First-principles data

When the short-circuited Ru(0001)/Pca2_1-Hf0.5Zr0.5O2(111)/Ru(0001) heterostructure (6 cation planes thick, ordered alloy, hcp Ru strained to fit the film, abrupt single-domain model, polarization counted from cubic fluorite, with 1 O removed for each outermost cation at its top interface) is calculated with PBEsol with a finer k-mesh on r²SCAN+rVV10 geometries (remark: not checked against measurements), the energy of the up-polarized state relative to the down-polarized state is 0.25 J m-2. When a metal-ferroelectric-metal stack of (001)-oriented P4mm PbTiO3 and Pt(001) electrodes at zero bias (16 cation planes thick, ending in TiO2 below and PbO above, fcc Pt strained to fit the film, abrupt single-domain model) is calculated with RPBE on r²SCAN+rVV10 geometries (remark: not checked against measurements), the energy of the up-polarized state relative to the down-polarized state is -1.99 J m-2. When an MFM capacitor at V = 0 (film: Pca21 Hf0.5Zr0.5O2 (001), both electrodes: TiN (111) with Ti termination) (8 cation planes thick, ordered alloy, rock-salt TiN strained to fit the film, abrupt single-domain model, polarization counted from cubic fluorite, with 1/2 F added for each outermost cation at its top interface) is calculated with LDA on r²SCAN+rVV10 geometries (remark: not checked against measurements), the energy of the up-polarized state relative to the down-polarized state is -0.08 J m-2. We ran PBEsol with a finer k-mesh on r²SCAN+rVV10 geometries on the short-circuited Mo(110)/Pca2_1-Hf0.5Zr0.5O2(001)/Mo(110) heterostructure (8 cation planes thick, ordered alloy, bcc Mo strained to fit the film, abrupt single-domain model, polarization counted from cubic fluorite, with 1/2 O removed and 1/2 N added for each outermost cation at its top interface) (remark: not checked against measurements) and found that its energy of the up-polarized state relative to the down-polarized state is -0.15 J m-2. We ran PBEsol on r²SCAN+rVV10 geometries on tetragonal (P4mm) BaTiO3(001) sandwiched between RuO2-terminated SrRuO3(001) electrodes under short-circuit conditions (17 cation planes thick, ending in BaO, cubic perovskite SrRuO3 strained to fit the film, abrupt single-domain model, with Sr in place of all the outermost cations at its top interface) (remark: not checked against measurements) and found that its energy of the up-polarized state relative to the down-polarized state is -0.02 J m-2. We ran r²SCAN+rVV10 on a shorted capacitor of wurtzite Al0.67Sc0.33N (0001) between Al(111) electrodes (8 cation planes thick, ordered alloy with zigzag chains of the rarer cation, fcc Al strained to fit the film, abrupt single-domain model, with 1 N removed and 1 O added for each outermost cation at its top interface) (remark: not checked against measurements; an electrode reconstructed) and found that its energy of the up-polarized state relative to the down-polarized state is 0.39 J m-2. When tetragonal (P4mm) PbTiO3(001) sandwiched between RuO2-terminated SrRuO3(001) electrodes under short-circuit conditions (17 cation planes thick, ending in PbO, cubic perovskite SrRuO3 strained to fit the film, abrupt single-domain model, with Sr in place of all the outermost cations at its top interface) is calculated with RPBE on r²SCAN+rVV10 geometries (remark: not checked against measurements), the energy of the up-polarized state relative to the down-polarized state is -0.01 J m-2.